{"compound": "Sc6BiSb2S3", "space_group": "C2/m", "method": "r2SCAN meta-GGA", "mean separation ⟨d⟩ between bismuth and its 6 closest neighbors [Å]": 2.940, "mean separation ⟨d⟩ between antimony and its 6 closest neighbors [Å]": 2.902}
{"compound": "ordered Sc0.5In0.25Ga0.25N", "space_group": "P4mm", "method": "DFT (PBEsol)", "calculated Eg [eV]": 0.23}